DFT results

Calculations on oxygen-vacancy–nitrogen complex near the interface of an amorphous HfO$_{2}$ film on amorphous SiO$_{2}$ (2.0 Å into the amorphous HfO2 from interface 1) with HSE06 (remark: one site in one model; the defect moves or rebonds away from this site; a lower structure may be missing; not checked against measurements) yield a passivation energy with respect to molecular N$_{2}$ for E$_{F}$ at midgap of amorphous HfO$_{2}$ (exothermic < 0) of -0.20 eV and a passivation reaction energy with NH$_{3}$ as source and 3/2 H$_{2}$ as by-product, E$_{F}$ at mid-gap of amorphous HfO$_{2}$ (negative if exothermic) of 0.92 eV. Calculations on near-interfacial V_O (N added) in Al$_{2}$O$_{3}$/Si(001) (0.2 Å into the amorphous Al2O3 from interface 1, the upper (001) face of Si against Al2O3) with HISS (remark: one site in one model; not checked against measurements) yield a passivation reaction energy referenced to molecular N$_{2}$ (E$_{F}$ at Si mid-gap, negative = exothermic) of -1.57 eV and a defect passivation energy with NH$_{3}$ as the reactant and 3/2 H$_{2}$ as the byproduct (Fermi energy at the center of the silicon bandgap, negative if exothermic) of -0.35 eV.